Simulation summary

tetragonal BaNi2P4 | SOGGA | density of states within about 0.4 eV of the Fermi energy 0.376 states/eV per atom
ordered Hf0.5Ti0.5C in P4/nmm, #129 | WC | density of states within about 0.4 eV of the Fermi energy 0.160 states/eV per atom
Ba3FeNb2O9 in P-3m1, #164, substitutional hafnium impurity at the niobium site (HfNb), 1 of 6 replaced | r²SCAN+rVV10 | density of states within about 0.4 eV of the Fermi energy 0.096 states/eV per atom | spin polarization near E_F -99.98 % | total spin magnetic moment of the cell 13 μB | maximum site-projected spin moment 3.766 μB
YNi4Ga6 in P-6m2, neutral Ni vacancy (9-fold site), 33-atom cell | DFT (PBEsol) | density of states within about 0.4 eV of the Fermi energy 0.383 states/eV per atom